Computed values

- TaW₂ (Fmmm), +0.75% uniaxial strain parallel to [010]: PBE density of states within about 0.2 eV of the Fermi level 0.462 states/eV per atom, mean Fermi velocity 7.458 10⁵ m/s, energy relative to the unstrained cell 0.688 meV/atom, uniaxial stress, positive in tension 1.871 GPa
- CoAuAs₄ (C2/m): WC density of states within about 0.2 eV of the Fermi level 0.538 states/eV per atom
- Si2GeSn (R3m): PW91 density of states within about 0.2 eV of the Fermi level 0.056 states/eV per atom
- rock-salt TiN (Fm-3m), +1% uniaxial strain along [001]: rSCAN density of states within about 0.2 eV of the Fermi level 0.410 states/eV per atom, mean Fermi velocity 7.270 10⁵ m/s, energy relative to the unstrained cell 1.556 meV/atom, uniaxial stress, positive in tension 5.489 GPa
- TiNb₃Ru₄ (Cmmm), -1% uniaxial strain parallel to [100]: PBEsol density of states within about 0.2 eV of the Fermi level 1.043 states/eV per atom
- WP (P-6m2), at 2.5 GPa: r²SCAN density of states within about 0.2 eV of the Fermi level 0.360 states/eV per atom, mean Fermi velocity 7.033 10⁵ m/s
- PtNiGa₂ (P4/mmm): PBEsol density of states within about 0.2 eV of the Fermi level 0.456 states/eV per atom
- SnGeC₈ (R3m): rev-vdW-DF2 density of states within about 0.2 eV of the Fermi level 0.164 states/eV per atom
- monoclinic barium bismuthate (C2/m): PBEsol (remark: doubtful) density of states within about 0.2 eV of the Fermi level 0.045 states/eV per atom
- Ge₅C (I-4m2): r²SCAN density of states within about 0.2 eV of the Fermi level 0.064 states/eV per atom
- In₄GaBi₅ (R3m), (0001) plane strained biaxially by +2.25%: PBE+D4 (remark: doubtful) density of states within about 0.2 eV of the Fermi level 0.146 states/eV per atom
- LaPd₂Ge₂ (I4/mmm): LDA density of states within about 0.2 eV of the Fermi level 0.553 states/eV per atom
- rock-salt GaAs (Fm-3m): AM05 density of states within about 0.2 eV of the Fermi level 0.576 states/eV per atom, mean Fermi velocity 9.277 10⁵ m/s
- TiCoGe₂ (Pmn2₁): LDA density of states within about 0.2 eV of the Fermi level 0.595 states/eV per atom
- Sr2HfNbO6 (Pmmm): PBEsol density of states within about 0.2 eV of the Fermi level 0.222 states/eV per atom
- PbTaO₃ (Pm-3m), at 20 GPa: PBE density of states within about 0.2 eV of the Fermi level 0.402 states/eV per atom
- CrNiF₄ (Cmmm): LAK (remark: not the ground state) density of states within about 0.2 eV of the Fermi level 0.757 states/eV per atom, spin polarisation near the Fermi level -72.28 %, largest spin moment on one atom 2.286 μB
- α-tin (Fd-3m), -0.8% uniaxial strain parallel to [001]: PBEsol density of states within about 0.2 eV of the Fermi level 0.065 states/eV per atom, energy relative to the unstrained cell 0.341 meV/atom, uniaxial stress, positive in tension -0.322 GPa
- NaCuClI (P4/mmm): BLYP density of states within about 0.2 eV of the Fermi level 0.123 states/eV per atom
- HfTi2MoN4 (P3m1), at 1.5 GPa: PBEsol density of states within about 0.2 eV of the Fermi level 0.562 states/eV per atom
- SrMgVO₄ (I4mm): optB88-vdW density of states within about 0.2 eV of the Fermi level 0.330 states/eV per atom, spin polarisation near the Fermi level 83.97 %, largest spin moment on one atom 0.769 μB
- Hf2TiC3 (I4/mmm): WC density of states within about 0.2 eV of the Fermi level 0.139 states/eV per atom
- CoCuAl (F-43m): PBEsol (remark: doubtful) density of states within about 0.2 eV of the Fermi level 0.981 states/eV per atom, largest spin moment on one atom 0.644 μB
- Sc₄Te₂Se (R-3m), -3% (0001) biaxial strain, out-of-plane dimension fixed: PBEsol density of states within about 0.2 eV of the Fermi level 0.923 states/eV per atom, energy relative to the unstrained cell 20.54 meV/atom, mean in-plane stress, positive in tension -4.949 GPa